According to a mean-field microkinetic model on RPBE//rev-vdW-DF2 (worse than guessing on published processes), thermal ALD of IrSi on Si-terminated IrSi(011) (axes b < a < c) from IrH(PF3)4, then SiHCl3, then H2 (doses: 10 Pa for 2 s then 100 Pa for 10 s then 100 Pa for 10 s, with 5 s purges) (remark: this model missed its lab check; growth from the precursor alone may be false; some by-products' volatility is assumed; saturation is unsure, as dense layers rebuild the surface; no growth of IrSi; that may be false, as this functional puts deposition too far uphill) has a net Ir growth per cycle at 300 °C of 0.00 atoms/nm² and a net Si growth per cycle at 300 °C of 0.0090 atoms/nm².
According to a mean-field microkinetic model on rev-vdW-DF2 (worse than guessing on published processes), thermal atomic layer deposition of Ir on Ir(100) from Ir(CH2CHCH2)(CO)3 and N2H4, with Ir(CH2CHCH2)(CO)3 dosed first (doses: 10 Pa for 2 s then 100 Pa for 10 s, with 5 s purges) (remark: this model missed its lab check; the precursor already loosens a ligand as it lands; the model has no sink for the precursor's carbon, so any that stays limits growth; no growth of Ir, with solid C favoured; that may be false, as this functional puts deposition too far uphill; a gap in growth may be false, as a full layer can jam in the model) has a net Ir growth per cycle at 100 °C of 0.00 atoms/nm².
At the level of a mean-field microkinetic model on rev-vdW-DF2 (worse than guessing on published processes), thermal ALD of IrAl on Al/Ir-terminated IrAl(110) from Ir(Me-amd)(CO)2, then AlH(CH3)2 (doses: 10 Pa for 2 s then 100 Pa for 10 s, with 5 s purges, Me-amd: N,N'-dimethylacetamidinate) (remark: this model missed its lab check; growth from the precursor alone may be false; the precursor already loosens a ligand as it lands; the model has no sink for the precursor's carbon, so any that stays limits growth; by-products leave only because the model's crowding weakens their binding; unlimited, CVD-like growth from an endless supply of gas, off the film's composition, with solid C favoured) shows a net Ir growth per cycle at 200 °C of 12 atoms/nm².